DFT results

With optB88-vdW, we obtain for Ti3GaB (Pm-3m) a calculated band gap of 0.00 eV.

Calculations on AlNb2Mo2W (Cm) with HSEsol yield a calculated band gap of 0.00 eV.

With DSH, we obtain for LiIrS2 (P3m1) a calculated band gap of 2.66 eV.

With HSE06, we obtain for ordered MgSe0.25Te0.75 (R3m) a calculated band gap of 2.81 eV.

With r2SCAN+rVV10, we obtain for MgMoSe4 (C2/c) (+3% biaxial strain in the (010) plane) a calculated band gap of 0.20 eV.

With HSE06, we obtain for CoPt2Cu3 (Cmcm) a calculated band gap of 0.00 eV.

With WC, we obtain for Ca3TaO4 (P2/c) (remark: doubtful: a missing or small moment may come from starting with too little spin, or none) a calculated band gap of 0.00 eV.

With HSE06, we obtain for Sc2PBi (P63/mmc) (at 1.5 GPa) a calculated band gap of 0.00 eV.

Calculations on Hf2SnS3Se3 (P3m1) with HSE06+D3(BJ) yield a calculated band gap of 0.95 eV.

With mBJ, we obtain for KClF2 (P6_3/mmc) a calculated band gap of 5.82 eV.

Calculations on PbGeSe2 (P4/nmm) with HSE06 yield a calculated band gap of 0.70 eV.

With DD-PBE0, we obtain for Rb2CaThSe4 (P2/m) a calculated band gap of 3.31 eV.